First-principles data

r2SCAN+rVV10 run on Sn3P2Se6 in #147 finished: average partial charge on tin by Bader partitioning = 0.97 e, average partial charge on phosphorus by Bader partitioning = 0.28 e, average partial charge on selenium by Bader partitioning = -0.58 e
r2SCAN+rVV10 run on Ag2PoSe3 in C2/c finished: DOS(E_F) (with SOC) = 0.18 per eV per atom
r2SCAN+rVV10 run on Ag2TeS3 in #36 (remark: elastically unstable) finished: mass density = 4.84 g/cm^3
r2SCAN+rVV10 run on ScBiRb2Te4 in #10 finished: electron effective mass along [010] = 0.37 m₀, effective mass m_n* for electrons 2° away from [101] = 1.4 m₀, effective mass m_n* for electrons 9° away from [10−1] = 16 m₀